Simulation summary

DFT-LDA run on HgP₂ (P6₃/mmc), at 4 GPa (remark: doubtful: it relaxed to a cell whose proportions differ from the given one's by over 8%) finished: DOS within ~0.2 eV of EF = 0.234 states/eV per atom
GGA-PBEsol run on Ir₂Sc₃YMg₄ (Amm2), -1.5% biaxial strain in the (010) plane (remark: without LO-TO splitting) finished: ω_max(Γ) = 265 cm-1
rVV10 run on 1T-hafnium diselenide, +3% shear strain between [1-100] and [0001] finished: minimum optical phonon frequency ω_min at the Γ point (imaginary modes negative) = 81.89 cm-1
TPSS run on VNbSc₂O₇ (Cm) (remark: doubtful: it includes the strain energy of another functional's geometry) finished: formation enthalpy = -2.92 eV atom⁻¹
optB88-vdW run on Ga₂IrSc (Cmcm) finished: calculated band-gap energy = 0.00 eV
r²SCAN run on Co₄LuY₃ (Cm), at 5 GPa finished: cell volume per atom = 18.6 A^3/atom
r²SCAN run on AlZr₅ (Cmmm) finished: formation enthalpy = -0.18 eV atom⁻¹
PET-OMat-S (machine-learned potential) run on CuPtLa₂Ge₂ (P-6m2) finished: VRH shear modulus G = 26.14 GPa, E_VRH = 70.60 GPa, C11 = 135.9 GPa, C12 = 80.33 GPa, C13 = 60.39 GPa, C33 = 78.51 GPa
GFN1-xTB (tight binding) run on Pb₃GeSe₄ (R-3m) finished: VRH shear modulus G = 44.14 GPa, E_VRH = 115.1 GPa, C11 = 158.6 GPa, C12 = 53.10 GPa, C13 = 85.62 GPa, C33 = 114.2 GPa
HSE run on BiY₂O₂ (I4/mmm), +1.5% uniaxial strain along [100] (remark: doubtful) finished: energy relative to the unstrained structure = 0.606 meV atom⁻¹
r²SCAN+rVV10+SOC run on Pb₂Na₂S₃ (C2/m), +1.5% uniaxial strain along [001], other dimensions held finished: energy relative to the unstrained structure = 0.650 meV atom⁻¹, uniaxial normal stress (compression negative) = 0.494 GPa
GGA-PBEsol run on HgMg3Se3Te (P3m1), +2.4% biaxial strain in the (11-20) plane, other dimensions held (remark: without LO-TO splitting) finished: ω_max(Γ) = 273 cm-1
PBEsol+DMFT run on WMoSe4 (Cm) finished: maximum PM-phase persistent d-shell moment = 0.000 μ_B, instantaneous d-shell moment (maximum over sites) = 1.749 μ_B
PET-MAD-S 1.6 (machine-learned potential) run on W2CuPd3 (Pmm2) finished: minimum optical phonon frequency ω_min at the Γ point (imaginary modes negative) = 58.66 cm-1
r²SCAN run on KNbF6 (Fm-3m) finished: minimum optical phonon frequency ω_min at the Γ point (imaginary modes negative) = -28.61 cm-1
DD-r²SCANH run on 27R-silicon carbide (R3m), +2% uniaxial strain along [0001] finished: calculated direct band gap = 4.540 eV; vs measured: unstrained SiC (3C, F-43m): smallest direct gap 6.0 eV (298 K)